Simulation summary

- splitting of an adsorbed C2H6 molecule into 2 CH3 adspecies on Al/Ru-terminated RuAl(110): rev-vdW-DF2 (remark: this method missed its lab check; only an estimate, as no saddle converged) activation energy (Ea) relative to the adsorbed reactant state 2.21 eV, ETS − E(gas-phase reactant) 1.84 eV
- loss of one O atom from adsorbed RuOF4 to the Ru(0001) surface, leaving RuF4* and O*, at a CH3 precoverage of 5.9 per nm², slab area 1.02 × 10⁻¹⁴ cm² per cell: RPBE//rev-vdW-DF2 activation energy (Ea) relative to the adsorbed reactant state 0.16 eV, TS energy shift, covered minus clean surface, gas-referenced 0.79 eV
- the reaction Ir(CH2CHCH2)(CO)3* → Ir(CH2CCH2)(CO)3* + H* on Ir(211) precovered with 5.5 H per nm², 1.82 nm² cell: RPBE//rev-vdW-DF2 (remark: an adsorbed state may be short-lived; it may split as it lands) activation energy (Ea) relative to the adsorbed reactant state 0.69 eV
- N(CH3)2 elimination from surface-bound Mo(N(CH3)2)4, giving adsorbed Mo(N(CH3)2)3 and adsorbed N(CH3)2, on Mo(321) with 5.4 Al atoms/nm² preadsorbed, slab cell with a surface area of 1.67 nm²: r²SCAN+rVV10//rev-vdW-DF2 (remark: the same calculation in rev-vdW-DF2 missed its lab check on clean surfaces' barriers) activation energy (Ea) relative to the adsorbed reactant state 0.16 eV, ETS − E(gas-phase reactant) -2.87 eV
- dissociation of Rh(CH2CHCH2)3* into Rh(CH2CHCH2)2* and CH2CHCH2* on the Rh(111) surface precovered with CH2CHCH2 at 1.9 nm⁻², slab cell with a surface area of 1.57 nm²: optB88-vdW//rev-vdW-DF2 (remark: the same calculation in rev-vdW-DF2 missed its lab check on clean surfaces' barriers; the barrier may be far too high, as the path may not begin at the reactant's lowest pose; DFT didn't follow the whole path) activation energy (Ea) relative to the adsorbed reactant state 0.61 eV
- NiAl(100) surface reaction AlH2(N(CH3)3) → AlH2 + N(CH3)3 (Al termination, all species adsorbed): optB88-vdW//rev-vdW-DF2 (remark: the same calculation in rev-vdW-DF2 missed its lab check; only an estimate, as no saddle converged) activation energy (Ea) relative to the adsorbed reactant state 0.88 eV
- Co(CH2CHCH2)(CO)3* → Co(CH2CHCH)(CO)3* + H* on Co/Si-terminated CoSi(100) with 2.6 preadsorbed CH2CHCH2 per nm², slab cell with a surface area of 1.56 nm²: optB88-vdW//rev-vdW-DF2 (remark: the same calculation in rev-vdW-DF2 missed its lab check on clean surfaces' barriers) activation energy (Ea) relative to the adsorbed reactant state 0.66 eV, TS energy shift, covered minus clean surface, gas-referenced 0.53 eV
- reaction H2* → 2 H* on Ni/Si-terminated NiSi(111) precovered with 1.9 (EtCp) per nm², slab cell with a surface area of 1.54 nm²: RPBE//rev-vdW-DF2 activation energy (Ea) relative to the adsorbed reactant state 0.29 eV, reverse activation barrier from the separately adsorbed products 1.42 eV